Calculated properties

A Zn atom (bonded to 3 O; to 4 O without the defect; 1.65 Å from the defect) at an O vacancy (charge 0; the missing O was bonded to 2 In and 2 Zn; nearest metals Zn at 1.7 Å, In at 1.9 Å, In at 2.1 Å, Zn at 2.6 Å and Zn at 3.2 Å) in amorphous InGaZnO4 (cooled at 270 K/ps) was studied in LAK on r2SCAN geometries (remark: such values missed their lab check; a learned potential made the glass), where its ⁶⁷Zn NQCC (C_Q) equals 6.3 MHz.
A Zn atom (bonded to 4 O; 3.73 Å from the defect) at an O vacancy holding two H (charge 0; as two H on metals; the missing O was bonded to 3 In; nearest metals In at 2.0 Å, In at 2.4 Å, In at 2.5 Å, In at 2.6 Å and In at 3.1 Å) in In-Ga-Zn oxide (amorphous, 5:1:6 metal atomic ratio) was studied in DFT (r2SCAN) (remark: such values missed their lab check; a learned potential made the glass; includes a lasting rearrangement of the glass), where its ⁶⁷Zn NQCC (C_Q) equals 16.0 MHz and its asymmetry parameter of the nuclear quadrupole interaction equals 0.73.
Within HSE06 on r2SCAN geometries, a Zn atom (bonded to 4 O and 1 H; to 4 O without the defect; 1.89 Å from the defect) at an O vacancy holding one H (charge +1; as H on metal; the missing O was bonded to 2 Ga and 1 Zn; nearest metals Zn at 1.9 Å, Ga at 1.9 Å, Ga at 1.9 Å, Ga at 3.2 Å and Ga at 3.4 Å) in amorphous In-Ga-Zn oxide (In:Ga:Zn = 1:1:4) (remark: such values missed their lab check; a learned potential made the glass) is found to have a ⁶⁷Zn NQCC (C_Q) of -16.1 MHz.
Within LAK on r2SCAN geometries, a Zn atom (bonded to 4 O; 3.75 Å from the defect) at an O vacancy holding one H (charge -1; as H on metal; the missing O was bonded to 4 Zn; nearest metals Zn at 1.4 Å, Zn at 1.6 Å, Zn at 1.8 Å, Zn at 2.2 Å and Zn at 3.6 Å) in non-crystalline Ga-Zn oxide of metal composition Ga:Zn = 1:5 (remark: such values missed their lab check; a learned potential made the glass; metals trap two of the electrons, and in HSE06 such forms are almost never as stable as charge +1; the sign means little, as η is near 1) is found to have a ⁶⁷Zn NQCC (C_Q) of 25.9 MHz.
A Zn atom (bonded to 5 O at 1.93 to 2.49 Å) in In-Ga-Zn oxide (amorphous, 1:1:2 metal atomic ratio) (quenched structure 5, no defects) was studied in r2SCAN with semicore states (remark: such values missed their lab check; a learned potential made the glass), where its ⁶⁷Zn NQCC (C_Q) equals 20.1 MHz.
Within r2SCAN with semicore states, a Zn atom (bonded to 4 O at 1.89 to 2.14 Å) in In-Ga-Zn oxide (amorphous, 4:2:3 metal atomic ratio) (quenched structure 1, no defects) (remark: such values missed their lab check; a learned potential made the glass) is found to have a ⁶⁷Zn NQCC (C_Q) of 30.2 MHz.
A Zn atom (bonded to 4 O; 2.62 Å from the defect) at interstitial H (charge -1; as H on metal; nearest metals In at 2.0 Å, In at 2.1 Å, Zn at 2.4 Å, Zn at 2.6 Å and Zn at 2.7 Å) in non-crystalline In-Zn oxide of metal composition In:Zn = 1:3 was studied in DFT (r2SCAN) (remark: such values missed their lab check; a learned potential made the glass; usually not the lowest form at this charge), where its ⁶⁷Zn NQCC (C_Q) equals 14.7 MHz and its asymmetry parameter of the nuclear quadrupole interaction equals 0.43.
Within LAK on r2SCAN geometries, a Zn atom (bonded to 4 O; 3.35 Å from the defect) at an O vacancy (charge +2; the missing O was bonded to 3 Ga; nearest metals Ga at 1.7 Å, Ga at 1.9 Å, Zn at 3.1 Å, Zn at 3.3 Å and Ga at 3.4 Å) in In-Ga-Zn oxide (amorphous, 1:3:2 metal atomic ratio) (remark: such values missed their lab check; a learned potential made the glass; includes a lasting rearrangement of the glass) is found to have a ⁶⁷Zn NQCC (C_Q) of 21.6 MHz.
Within HSE06 on r2SCAN geometries, a Zn atom (with a share of the trapped electrons; neighbours O at 1.94, 1.98 and 2.06 Å; nearest metal In at 2.85 Å; 4.37 Å from the defect) at interstitial H (charge -1; as a hydroxyl; nearest metals Zn at 2.3 Å, Zn at 2.4 Å, Zn at 2.4 Å, Zn at 2.5 Å and In at 2.8 Å) in non-crystalline In-Zn oxide of metal composition In:Zn = 1:5 (remark: such values missed their lab check; a learned potential made the glass; it may ionize in a larger cell; metals trap two of the electrons, and in HSE06 such forms are almost never as stable as charge +1) is found to have a ⁶⁷Zn NQCC (C_Q) of -19.2 MHz and an asymmetry parameter of the nuclear quadrupole interaction of 0.66.
Within r2SCAN with semicore states, a Zn atom (bonded to 4 O at 1.94 to 2.08 Å) in non-crystalline In-Zn oxide of metal composition In:Zn = 1:1 (quenched structure 2, no defects) (remark: such values missed their lab check; a learned potential made the glass) is found to have a ⁶⁷Zn NQCC (C_Q) of 22.6 MHz.
A Zn atom (bonded to 4 O; 3.63 Å from the defect) at an O vacancy holding two H (charge +2; as one H on metal and a hydroxyl; the missing O was bonded to 2 In and 1 Ga; nearest metals In at 2.1 Å, In at 2.4 Å, Ga at 2.4 Å, Ga at 3.2 Å and Zn at 3.5 Å) in In-Ga-Zn oxide (amorphous, 3:1:2 metal atomic ratio) was studied in DFT (r2SCAN) (remark: such values missed their lab check; a learned potential made the glass), where its ⁶⁷Zn NQCC (C_Q) equals 24.5 MHz and its asymmetry parameter of the nuclear quadrupole interaction equals 0.38.